cleavage of the Si–Ge bond by aqueous F⁻ in the Si(GeH3)(OH)2-GeH3 cluster model of SiGe, 6 extra explicit H2O, [etchant] = 1 M, associative pathway by PBE0-D3(BJ)/SMD//B3LYP-D4 (remark: this method missed its lab check) → Gibbs free energy change from the separated reactants to the product complex at 25 °C -59.2 kJ/mol
Si-O bond breaking by HF(aq) in SiO2 modeled as a Si(OH)3-OSi(OH)3 cluster, 4 extra explicit H2O, [etchant] = 1 M, associative pathway by ωB97M-V/C-PCM//B3LYP-D4 (remark: this method missed its lab check) → Gibbs free energy change from the separated reactants to the product complex at 25 °C 2.8 kJ/mol
Si-O bond breaking by H3PO4(aq) in SiO2 modeled as a Si(OSiH3)F2-OSiH3 cluster, 6 extra explicit H2O, [etchant] = 1 M, associative pathway by LC-ωPBE-D3(BJ)/SMD//B3LYP-D4 (remark: this method missed its lab check) → Gibbs free energy change from the separated reactants to the product complex at 25 °C 48.6 kJ/mol
Sn-O bond scission of Sn(OH)3-OSi(OH)3 by water in aqueous solution, as a cluster model of Sn silicate, +3 explicit H2O, pure H2O, hydrolysis by ωB97M-V/C-PCM//B3LYP-D4 (remark: this method missed its lab check; includes the metal's uptake of water; the metal may hold too few waters; forms with a further bridge, which can be much lower, were left out) → Gibbs free energy change from the separated reactants to the product complex at 25 °C -30.1 kJ/mol
HF2⁻ attack on a Si(OSiH3)F2-OSiH3 cluster representing SiO2 with Si–O bond rupture in aqueous medium, 4 extra explicit H2O, [etchant] = 1 M, associative pathway by PBE0-D3(BJ)/SMD//B3LYP-D4 (remark: this method missed its lab check) → Gibbs free energy change from the separated reactants to the product complex at 25 °C 0.3 kJ/mol
the aqueous cleavage of the Si-O bond of SiF2-O in the ring SiF2O(SiH2O)4 (a cluster model of SiO2) by H3PO4, 3 further explicit waters, etchant at 1 mol/L, associative path by r²SCAN-D4/SMD//B3LYP-D4 (remark: this method missed its lab check) → Gibbs free energy change from the separated reactants to the product complex at 25 °C 31.1 kJ/mol
wet chemical oxidation of the Ge-Se bond in GeSe (cluster model GeH2(OH)-SeGeH3) by aqueous H2O2, 3 additional explicit water molecules, 1 M etchant, stepwise oxidation by LC-ωPBE-D3(BJ)/SMD//B3LYP-D4 (remark: this method missed its lab check) → Gibbs free energy change from the separated reactants to the product complex at 25 °C -171.7 kJ/mol
the aqueous cleavage of the In-O bond of In(OH)2(H2O)-OSn(OH)3 (a cluster model of an oxide of In, Ga, Zn or Sn, such as IGZO or ITO) by HF, 3 further explicit waters, etchant at 1 mol/L, a path on which the metal first binds the new group by r²SCAN-D4/SMD//B3LYP-D4 (remark: this method missed its lab check; a structure keeps a stray imaginary mode; includes the metal's uptake of water; the metal may hold too few waters; forms with a further bridge, which can be much lower, were left out) → Gibbs free energy change from the separated reactants to the product complex at 25 °C -97.0 kJ/mol
the aqueous cleavage of the Ge-Ge bond of GeF3-GeH3 (a cluster model of germanium) by water, 3 further explicit waters, in pure water, associative path by LC-ωPBE-D3(BJ)/SMD//B3LYP-D4 (remark: this method missed its lab check) → Gibbs free energy change from the separated reactants to the product complex at 25 °C 20.7 kJ/mol
HF2⁻ attack on a GaF2(H2O)-OGa(OH)2(H2O) cluster representing Ga2O3 with Ga–O bond rupture in aqueous medium, plus 3 explicit H2O, etchant conc. 1 M, route beginning with attachment of the incoming group to the metal by ωB97M-V/SMD//B3LYP-D4 (remark: this method missed its lab check; includes the metal's uptake of water; the metal may hold too few waters; forms with a further bridge, which can be much lower, were left out) → Gibbs free energy change from the separated reactants to the product complex at 25 °C -39.7 kJ/mol